DFT results

r²SCAN predicts that a (11-20)-oriented surface of HfN (space group No. 194) (film 6.3 angstroms in thickness) has a mean distance to the nearest neighbour of 2.114 Å, a distance between the film's outermost nuclei of 4.676 Å and a shortest distance between two atoms of 2.057 Å.